Calculated properties

r2SCAN gives triclinic SnNiOS (P-1, triclinic) a K0 of 37 GPa.

r²SCAN+U shifted to the HSE06 gap predicts that tetragonal FeCaTl2F6 (I4/mmm, tetragonal) has an ordinary refractive index at 589 nm of 1.79 and a refractive index at 589 nm for light polarized along c of 1.80.

r2SCAN gives tetragonal ZnRh5Mg2As2 (P4/mbm, tetragonal) a volume per atom of 15.2 Å^3/atom.

r2SCAN predicts that tetragonal Al2Ir2CoMnV2 (P-4m2, tetragonal) has an imaginary dielectric function ε2 (interband only) at 0.5 eV of 71, an imaginary dielectric function ε2 (interband only) at 0.75 eV of 42, an imaginary dielectric function ε2 (interband only) at 1 eV of 23, an imaginary dielectric function ε2 (interband only) at 1.25 eV of 21, an imaginary dielectric function ε2 (interband only) at 1.5 eV of 18 and an imaginary dielectric function ε2 (interband only) at 2 eV of 18.